Q: What does r2SCAN give for TiVSi2 (Cmmm)?
A: The total density of states (TDOS) at EF is 0.593 states/eV per atom.